At the SevenNet-l3i5 (machine-learned potential) level, Fe3Pd8 (#12) shows a bulk modulus of 152 GPa. At the PET-OMat-S (machine-learned potential) level, LaMnAl4 (#51) shows a bulk modulus of 76 GPa. According to PBEsol, NaBSe2 (#122) has a bulk modulus of 51 GPa. According to PBEsol+D3(BJ), LaFI2 (P63/mmc) has a bulk modulus of 42 GPa.